- monoclinic HfO₂, nitrogen-copper pair (N_O–Cuᵢ), charge 0, on the O site with 4 Hf at 2.14 to 2.25 Å, atom: Cu with 3 O at 1.90 to 2.40 Å, 1 N at 1.92 Å and 5 Hf at 2.56 to 2.83 Å, part of the defect: r2SCAN ΔSCF (remark: such values missed their lab check, which had only other elements) core-level Cu 2p binding-energy shift (relative to Cu on Hf's site at charge -3) 3.12 eV, initial-state part of the Cu 2p shift (relative to Cu on Hf's site at charge -3) 3.77 eV, final-state (screening) part of the Cu 2p shift (relative to Cu on Hf's site at charge -3) -0.65 eV
- alpha-quartz SiO₂, gallium-copper pair (Ga_Si–Cuᵢ), charge 0, atom: Cu with 4 O at 1.98 to 2.41 Å, part of the defect: PBEsol ΔSCF on r2SCAN geometries (remark: such values missed their lab check, which had only other elements) core-level Cu 2p binding-energy shift (relative to interstitial Cu at charge +1) -1.56 eV